Calculated properties

TiNaKF$_6$ [P312, trigonal] by evGW0@r2SCAN => theoretical band-gap energy 11.10 eV
ZnBeSeTe [R3m, rhombohedral], +4.5% strain along the [1-100] axis, no transverse cell relaxation by MACE-MPA-0 (machine-learned potential) => strain energy 15.59 meV per atom, uniaxial tensile stress (negative in compression) 4.592 GPa
ordered Zr$_{0.5}$Ti$_{0.5}$Te$_2$Br$_2$ [C2, monoclinic] by HSE06+D3(BJ) => theoretical band-gap energy 0.48 eV
In$_3$Cd$_3$P$_3$SeS$_2$ [Cm, monoclinic] by PBEsol => harmonic mean of the directional hole effective masses 0.142 m0, VRH shear modulus G 24.49 GPa, isotropic Young's modulus in the Voigt–Reuss–Hill (VRH) scheme 64.94 GPa, largest normal-mode wavenumber at the simulation cell's Brillouin-zone center 344.0 cm-1, enthalpy of mixing ΔH$_{mix}$ from the R3m end members CdInPS and CdInPSe -0.143 meV per atom, Poisson's ratio (Hill) 0.326
Ni$_2$FeY$_3$ [P4/mmm, tetragonal] by MACE-MPA-0 (machine-learned potential) => VRH shear modulus G 31.29 GPa, isotropic Young's modulus in the Voigt–Reuss–Hill (VRH) scheme 81.40 GPa, elastic constant C$_{11}$ 121.8 GPa, elastic constant C$_{12}$ 38.89 GPa, elastic constant C$_{13}$ 38.64 GPa, elastic constant C$_{33}$ 137.7 GPa
Zn2GaAl [C2/m], at 8 GPa by HISS (remark: without LO-TO splitting) => ω$_{max}$(Γ) 299 cm-1
YRbTe$_2$ [R3m, rhombohedral] by r²SCAN => CBM effective mass 0.57 m0
PdFrH [Cmcm, orthorhombic] by HSE06 => formation energy per atom -0.34 eV atom⁻¹